Relaxed structures from a DFT study of Tl on Si's site at the Lomer edge dislocation in Si (Fd-3m)

They can include metastable forms and reference structures, such as a clean host or a free molecule. Learned potentials proposed many of the starting structures, and made any amorphous part.

The defect in the dipole's cell (Si559Tl, net moment 0.5 μB), relaxed in r2SCAN:
560
Lattice="19.118 -19.3038 -1.9265 19.1181 19.3038 1.9234 0 0 15.3992" pbc="T T T"
Si 19.206 -17.247 -0.001
Si 21.219 -15.865 -0.002
Si 17.405 -15.827 0.005
Si 15.896 -11.681 -0.002
Si 19.632 -11.736 -0.002
Si 23.471 -11.731 -0.003
Si 12.126 -11.559 -0.001
Si 25.448 -10.367 -0.002
Si 10.195 -10.293 0
Si 14.052 -10.294 -0.001
Si 17.784 -10.318 -0.002
Si 21.554 -10.341 -0.002
Si 8.27 -6.473 0
Si 12.111 -6.472 -0.001
Si 15.821 -6.308 -0.001
Si 19.528 -6.191 -0.002
Si 23.4 -6.16 -0.002
Si 27.351 -6.054 0.026
Si 31.276 -6.056 0.026
Si 10.191 -5.238 0
Si 6.488 -5.022 0.001
Si 13.895 -5.021 -0.001
Si 17.575 -4.811 -0.002
Si 21.393 -4.802 -0.003
Si 25.292 -4.734 -0.006
Si 33.334 -4.736 -0.005
Si 8.999 -1.243 0
Si 11.38 -1.243 0.001
Si 5.414 -0.763 0
Si 14.965 -0.762 -0.001
Si 1.55 -0.706 0.001
Si 18.834 -0.705 -0.001
Si 22.706 -0.661 -0.002
Si 35.92 -0.662 -0.003
Si 26.595 -0.507 0.012
Si 32.036 -0.508 0.012
Si 29.313 -4.653 0.099
Si 18.849 -18.592 1.923
Si 17.59 -14.477 1.928
Si 21.398 -14.495 1.923
Si 19.538 -13.1 1.926
Si 23.396 -13.134 1.923
Si 15.827 -12.994 1.923
Si 10.191 -9.013 1.924
Si 14.048 -9.009 1.923
Si 17.782 -8.982 1.923
Si 21.553 -8.95 1.922
Si 25.442 -8.947 1.934
Si 29.312 -8.928 1.926
Si 8.261 -7.747 1.925
Si 12.125 -7.746 1.925
Si 15.893 -7.62 1.924
Si 19.627 -7.559 1.923
Si 23.47 -7.566 1.922
Si 27.359 -7.502 1.932
Si 10.19 -3.992 1.925
Si 6.581 -3.721 1.925
Si 13.798 -3.72 1.924
Si 17.381 -3.455 1.923
Si 21.21 -3.431 1.922
Si 25.16 -3.34 1.92
Si 33.468 -3.342 1.921
Si 29.316 -3.139 1.943
Si 8.502 -2.477 1.925
Si 11.877 -2.476 1.925
Si 4.986 -2.096 1.925
Si 15.396 -2.094 1.924
Si 19.194 -2.049 1.923
Si 23.055 -2.016 1.921
Si 35.573 -2.018 1.92
Si 27.054 -1.894 1.911
Si 31.576 -1.895 1.911
Si 7.939 1.898 1.925
Si 12.442 1.897 1.925
Si 3.943 2.024 1.925
Si 16.442 2.023 1.925
Si 20.3 2.055 1.924
Si 24.082 2.116 1.937
Si 34.548 2.118 1.935
Si 27.63 2.473 1.916
Si 31.003 2.474 1.917
Si 10.19 3.114 1.925
Si 6.045 3.346 1.925
Si 14.338 3.345 1.925
Si 18.287 3.437 1.925
Si 22.107 3.473 1.932
Si 25.706 3.718 1.924
Si 32.927 3.719 1.922
Si 29.317 3.992 1.923
Si 8.258 7.487 1.925
Si 12.129 7.486 1.925
Si 16.034 7.57 1.924
Si 19.874 7.565 1.925
Si 23.61 7.62 1.924
Si 27.379 7.744 1.923
Si 10.193 8.93 1.924
Si 14.057 8.935 1.924
Si 17.951 8.959 1.925
Si 21.722 8.983 1.924
Si 25.456 9.008 1.924
Si 23.679 12.994 1.924
Si 16.107 13.14 1.925
Si 19.976 13.109 1.925
Si 18.114 14.499 1.923
Si 21.928 14.489 1.924
Si 19.201 -17.25 3.847
Si 21.215 -15.867 3.846
Si 17.392 -15.84 3.847
Si 15.894 -11.68 3.848
Si 19.634 -11.732 3.848
Si 12.126 -11.557 3.848
Si 10.195 -10.292 3.85
Si 14.052 -10.293 3.849
Si 17.784 -10.318 3.848
Si 21.554 -10.34 3.848
Si 8.27 -6.473 3.85
Si 12.111 -6.472 3.849
Si 15.822 -6.307 3.848
Si 19.529 -6.19 3.847
Si 23.398 -6.164 3.847
Si 27.353 -6.036 3.847
Si 31.275 -6.037 3.847
Si 10.191 -5.237 3.85
Si 13.895 -5.021 3.849
Si 17.577 -4.811 3.848
Si 21.396 -4.803 3.847
Si 25.29 -4.737 3.846
Si 33.337 -4.739 3.846
Si 8.999 -1.243 3.849
Si 5.41 -0.764 3.85
Si 14.969 -0.763 3.848
Si 1.541 -0.708 3.85
Si 18.842 -0.707 3.848
Si 22.72 -0.666 3.847
Si 35.906 -0.667 3.846
Si 26.665 -0.549 3.841
Si 31.966 -0.55 3.84
Si 7.543 0.547 3.849
Si 12.837 0.547 3.849
Si 3.604 0.67 3.849
Si 16.78 0.67 3.849
Si 20.659 0.711 3.848
Si 24.531 0.768 3.848
Si 34.1 0.769 3.846
Si 28.125 1.241 3.844
Si 30.508 1.241 3.844
Si 10.192 4.575 3.85
Si 6.171 4.743 3.849
Si 18.107 4.807 3.85
Si 25.61 5.019 3.848
Si 33.018 5.021 3.846
Si 29.314 5.235 3.848
Si 8.231 6.039 3.849
Si 12.153 6.038 3.85
Si 16.107 6.167 3.85
Si 23.682 6.308 3.849
Si 27.394 6.471 3.849
Si 31.236 6.471 3.848
Si 17.953 10.349 3.85
Si 21.722 10.319 3.849
Si 25.454 10.293 3.848
Si 16.036 11.734 3.849
Si 19.878 11.741 3.849
Si 23.611 11.681 3.849
Si 22.118 15.845 3.849
Si 18.294 15.869 3.848
Si 20.31 17.253 3.848
Si 23.466 -11.738 3.852
Si 25.441 -10.378 3.854
Si 6.487 -5.022 3.85
Si 29.314 -4.564 3.865
Si 11.38 -1.243 3.85
Si 14.214 4.742 3.85
Si 21.918 4.823 3.855
Si 19.969 6.2 3.852
Si 14.065 10.355 3.861
Si 12.148 11.801 3.858
Si 18.85 -18.592 5.773
Si 17.589 -14.478 5.767
Si 21.394 -14.5 5.772
Si 19.537 -13.101 5.77
Si 23.39 -13.142 5.772
Si 15.827 -12.994 5.772
Si 10.191 -9.013 5.774
Si 14.049 -9.009 5.774
Si 17.783 -8.981 5.773
Si 21.553 -8.951 5.773
Si 25.448 -8.935 5.773
Si 29.312 -8.924 5.773
Si 8.26 -7.747 5.775
Si 12.125 -7.746 5.775
Si 15.894 -7.62 5.774
Si 19.628 -7.559 5.772
Si 23.47 -7.566 5.773
Si 27.373 -7.481 5.772
Si 10.19 -3.992 5.775
Si 6.58 -3.721 5.775
Si 13.799 -3.72 5.774
Si 17.383 -3.455 5.772
Si 21.214 -3.432 5.772
Si 25.166 -3.341 5.772
Si 33.463 -3.343 5.773
Si 29.316 -3.113 5.773
Si 8.502 -2.477 5.774
Si 11.878 -2.476 5.775
Si 4.984 -2.097 5.775
Si 15.397 -2.094 5.774
Si 19.198 -2.049 5.774
Si 23.059 -2.018 5.773
Si 35.568 -2.019 5.772
Si 27.061 -1.892 5.773
Si 31.569 -1.893 5.772
Si 7.938 1.896 5.774
Si 12.444 1.896 5.774
Si 3.939 2.022 5.774
Si 16.445 2.022 5.774
Si 20.305 2.052 5.773
Si 24.105 2.096 5.773
Si 34.525 2.099 5.771
Si 27.628 2.471 5.772
Si 31.004 2.472 5.772
Si 10.19 3.112 5.774
Si 6.043 3.344 5.774
Si 14.34 3.342 5.774
Si 18.291 3.434 5.773
Si 22.119 3.46 5.775
Si 25.708 3.718 5.773
Si 32.925 3.72 5.771
Si 29.317 3.988 5.772
Si 8.257 7.483 5.776
Si 12.129 7.482 5.776
Si 16.039 7.564 5.778
Si 19.872 7.568 5.775
Si 23.611 7.621 5.774
Si 27.379 7.746 5.773
Si 10.193 8.927 5.775
Si 14.063 8.925 5.78
Si 17.951 8.959 5.775
Si 21.723 8.983 5.774
Si 25.456 9.01 5.774
Si 23.678 12.994 5.774
Si 16.109 13.137 5.774
Si 19.974 13.109 5.774
Si 18.111 14.498 5.773
Si 21.926 14.489 5.774
Si 19.205 -17.248 7.698
Si 21.218 -15.867 7.698
Si 17.405 -15.828 7.69
Si 15.895 -11.682 7.697
Si 19.631 -11.737 7.697
Si 23.465 -11.739 7.693
Si 12.126 -11.559 7.698
Si 25.441 -10.378 7.691
Si 10.195 -10.294 7.699
Si 14.051 -10.294 7.698
Si 17.783 -10.319 7.697
Si 21.552 -10.343 7.697
Si 8.27 -6.472 7.7
Si 12.111 -6.472 7.699
Si 15.822 -6.307 7.698
Si 19.529 -6.191 7.697
Si 23.398 -6.163 7.698
Si 27.353 -6.036 7.698
Si 31.275 -6.037 7.698
Si 10.191 -5.237 7.7
Si 6.487 -5.022 7.7
Si 13.895 -5.021 7.699
Si 17.578 -4.811 7.698
Si 21.396 -4.803 7.698
Si 25.29 -4.737 7.699
Si 33.336 -4.739 7.699
Si 29.314 -4.564 7.68
Si 8.999 -1.243 7.699
Si 11.38 -1.243 7.7
Si 5.41 -0.764 7.699
Si 14.969 -0.763 7.698
Si 1.542 -0.708 7.699
Si 18.843 -0.707 7.698
Si 22.72 -0.666 7.698
Si 35.906 -0.667 7.697
Si 26.665 -0.549 7.704
Si 31.966 -0.55 7.703
Si 7.543 0.547 7.699
Si 12.837 0.547 7.699
Si 3.603 0.67 7.699
Si 16.78 0.67 7.699
Si 20.658 0.711 7.699
Si 24.531 0.768 7.699
Si 34.101 0.769 7.697
Si 28.125 1.241 7.7
Si 30.508 1.241 7.7
Si 10.192 4.572 7.699
Si 6.17 4.741 7.699
Si 14.215 4.739 7.699
Si 18.11 4.802 7.699
Si 21.918 4.822 7.693
Si 25.61 5.019 7.698
Si 33.018 5.021 7.696
Si 29.314 5.235 7.696
Si 8.23 6.035 7.699
Si 12.153 6.034 7.699
Si 16.112 6.159 7.699
Si 19.97 6.199 7.697
Si 23.683 6.307 7.698
Si 27.394 6.471 7.697
Si 31.236 6.471 7.696
Si 17.953 10.349 7.7
Si 21.721 10.32 7.699
Si 25.453 10.293 7.698
Si 14.058 10.366 7.699
Si 16.036 11.735 7.699
Si 19.877 11.742 7.699
Si 23.611 11.681 7.699
Si 12.134 11.822 7.699
Si 22.116 15.845 7.699
Si 18.291 15.869 7.699
Si 20.307 17.252 7.698
Si 18.858 -18.591 9.623
Si 17.588 -14.48 9.622
Si 21.398 -14.495 9.622
Si 19.536 -13.102 9.622
Si 23.396 -13.134 9.622
Si 15.828 -12.994 9.623
Si 10.191 -9.014 9.624
Si 14.048 -9.01 9.623
Si 17.782 -8.982 9.622
Si 21.552 -8.952 9.621
Si 25.441 -8.948 9.611
Si 29.312 -8.928 9.619
Si 8.261 -7.748 9.624
Si 12.125 -7.747 9.624
Si 15.893 -7.621 9.623
Si 19.627 -7.559 9.622
Si 23.47 -7.567 9.622
Si 27.358 -7.503 9.613
Si 10.19 -3.992 9.624
Si 6.581 -3.721 9.625
Si 13.798 -3.72 9.623
Si 17.381 -3.455 9.622
Si 21.21 -3.431 9.623
Si 25.16 -3.339 9.624
Si 33.469 -3.342 9.625
Si 29.316 -3.139 9.602
Si 8.502 -2.477 9.624
Si 11.877 -2.476 9.625
Si 4.986 -2.096 9.625
Si 15.396 -2.094 9.624
Si 19.194 -2.049 9.624
Si 23.054 -2.016 9.624
Si 35.573 -2.018 9.623
Si 27.054 -1.895 9.634
Si 31.576 -1.895 9.633
Si 7.939 1.897 9.624
Si 12.442 1.897 9.624
Si 3.942 2.023 9.624
Si 16.442 2.022 9.623
Si 20.301 2.054 9.623
Si 24.082 2.116 9.61
Si 34.547 2.118 9.607
Si 27.63 2.473 9.628
Si 31.003 2.474 9.628
Si 10.19 3.113 9.624
Si 6.045 3.345 9.624
Si 14.338 3.343 9.625
Si 18.288 3.435 9.625
Si 22.107 3.473 9.617
Si 25.706 3.717 9.623
Si 32.926 3.719 9.621
Si 29.317 3.992 9.621
Si 8.257 7.483 9.622
Si 12.129 7.482 9.622
Si 16.039 7.563 9.62
Si 19.875 7.564 9.623
Si 23.611 7.62 9.623
Si 27.379 7.744 9.622
Si 10.193 8.927 9.623
Si 14.063 8.924 9.618
Si 17.953 8.957 9.624
Si 21.723 8.983 9.624
Si 25.457 9.008 9.623
Si 23.678 12.994 9.623
Si 16.109 13.137 9.624
Si 19.974 13.109 9.624
Si 18.111 14.498 9.624
Si 21.926 14.489 9.624
Si 29.314 -4.653 11.446
Si 19.206 -17.247 11.548
Si 21.219 -15.865 11.547
Si 17.399 -15.834 11.547
Si 15.896 -11.681 11.547
Si 19.633 -11.736 11.547
Si 23.471 -11.731 11.548
Si 12.127 -11.559 11.548
Si 25.448 -10.367 11.548
Si 10.195 -10.294 11.549
Si 14.052 -10.294 11.548
Si 17.784 -10.318 11.547
Si 21.554 -10.341 11.547
Si 8.27 -6.473 11.549
Si 12.111 -6.473 11.549
Si 15.821 -6.308 11.547
Si 19.528 -6.191 11.546
Si 23.4 -6.161 11.546
Si 27.351 -6.054 11.519
Si 31.276 -6.056 11.519
Si 10.191 -5.238 11.549
Si 6.488 -5.023 11.55
Si 13.895 -5.021 11.548
Si 17.575 -4.811 11.548
Si 21.393 -4.802 11.548
Si 25.292 -4.734 11.55
Si 8.999 -1.243 11.549
Si 11.379 -1.243 11.55
Si 5.414 -0.763 11.549
Si 14.965 -0.762 11.548
Si 1.55 -0.706 11.548
Si 18.834 -0.705 11.547
Si 22.706 -0.661 11.547
Si 35.92 -0.662 11.546
Si 26.595 -0.507 11.533
Si 32.036 -0.507 11.532
Si 7.546 0.548 11.549
Si 12.835 0.548 11.549
Si 3.608 0.671 11.549
Si 16.776 0.671 11.549
Si 20.65 0.712 11.548
Si 24.499 0.796 11.527
Si 34.133 0.798 11.525
Si 28.122 1.23 11.548
Si 30.512 1.231 11.549
Si 10.192 4.575 11.549
Si 6.171 4.743 11.548
Si 14.214 4.742 11.549
Si 18.106 4.807 11.549
Si 21.919 4.82 11.548
Si 25.608 5.018 11.548
Si 33.019 5.02 11.546
Si 29.314 5.235 11.547
Si 8.231 6.039 11.549
Si 12.153 6.038 11.549
Si 16.107 6.167 11.55
Si 19.971 6.198 11.549
Si 23.682 6.307 11.549
Si 27.394 6.469 11.547
Si 31.236 6.47 11.547
Si 17.954 10.348 11.548
Si 21.722 10.319 11.548
Si 25.454 10.292 11.548
Si 14.065 10.354 11.537
Si 16.036 11.734 11.549
Si 19.878 11.741 11.548
Si 23.611 11.681 11.548
Si 12.148 11.801 11.539
Si 22.119 15.845 11.548
Si 18.294 15.869 11.549
Si 20.31 17.253 11.548
Si 33.335 -4.736 11.551
Si 18.858 -18.591 13.473
Si 17.588 -14.48 13.473
Si 21.398 -14.494 13.472
Si 19.536 -13.102 13.473
Si 23.396 -13.134 13.472
Si 15.828 -12.994 13.472
Si 10.191 -9.014 13.473
Si 14.049 -9.01 13.473
Si 17.784 -8.981 13.472
Si 21.555 -8.95 13.472
Si 25.455 -8.928 13.472
Si 29.312 -8.922 13.472
Si 8.26 -7.748 13.475
Si 12.125 -7.747 13.474
Si 15.894 -7.621 13.473
Si 19.628 -7.558 13.472
Si 23.473 -7.564 13.472
Si 27.379 -7.474 13.472
Si 10.19 -3.993 13.474
Si 6.585 -3.722 13.475
Si 13.794 -3.721 13.473
Si 17.369 -3.456 13.472
Si 21.183 -3.431 13.472
Si 25.108 -3.325 13.471
Si 33.521 -3.328 13.472
Tl 29.318 -2.978 13.473
Si 8.504 -2.477 13.474
Si 11.876 -2.476 13.475
Si 4.993 -2.096 13.475
Si 15.389 -2.093 13.473
Si 19.178 -2.048 13.473
Si 23.02 -2.021 13.472
Si 35.607 -2.023 13.472
Si 26.896 -1.798 13.472
Si 31.735 -1.798 13.472
Si 7.94 1.898 13.474
Si 12.442 1.898 13.474
Si 3.943 2.024 13.474
Si 16.442 2.023 13.474
Si 20.3 2.055 13.473
Si 24.091 2.107 13.473
Si 34.538 2.109 13.471
Si 27.631 2.47 13.472
Si 31.002 2.471 13.472
Si 10.19 3.114 13.474
Si 6.045 3.346 13.474
Si 14.338 3.345 13.475
Si 18.287 3.437 13.474
Si 22.112 3.466 13.474
Si 25.708 3.716 13.473
Si 32.925 3.717 13.471
Si 29.317 3.989 13.472
Si 8.258 7.487 13.473
Si 12.129 7.486 13.474
Si 16.034 7.57 13.475
Si 19.873 7.565 13.474
Si 23.61 7.62 13.473
Si 27.378 7.744 13.472
Si 10.193 8.93 13.474
Si 14.057 8.935 13.474
Si 17.951 8.959 13.475
Si 21.722 8.983 13.474
Si 25.456 9.008 13.473
Si 23.679 12.993 13.473
Si 16.107 13.14 13.473
Si 19.976 13.109 13.473
Si 18.114 14.499 13.474
Si 21.928 14.489 13.474
Si 7.546 0.548 15.399
Si 12.835 0.548 15.399
Si 3.609 0.671 15.4
Si 16.775 0.671 15.399
Si 20.65 0.712 15.399
Si 24.499 0.797 15.419
Si 34.133 0.798 15.417
Si 28.122 1.229 15.395
Si 30.512 1.23 15.395
Si 10.192 4.576 15.399
Si 6.171 4.744 15.399
Si 14.213 4.742 15.399
Si 18.106 4.807 15.399
Si 21.919 4.82 15.4
Si 25.608 5.018 15.397
Si 33.019 5.02 15.395
Si 29.314 5.235 15.396
Si 8.231 6.04 15.399
Si 12.153 6.039 15.399
Si 16.107 6.168 15.399
Si 19.971 6.198 15.399
Si 23.682 6.307 15.398
Si 27.394 6.47 15.398
Si 31.236 6.47 15.397
Si 21.721 10.32 15.399
Si 25.453 10.293 15.398
Si 14.051 10.374 15.399
Si 17.951 10.35 15.399
Si 16.034 11.737 15.399
Si 19.877 11.742 15.399
Si 23.611 11.681 15.398
Si 12.128 11.829 15.399
Si 22.13 15.845 15.398
Si 18.322 15.87 15.398
Si 20.327 17.254 15.398
